Computed values

With SevenNet-0 (machine-learned potential), we obtain for TiW2RuN2 (Imm2, No. 44) an average volume per atom of 12.0 Å^3/atom.
With LDA, we obtain for Hf2NbGa (P4/mmm, No. 123) an average volume per atom of 18.0 Å^3/atom.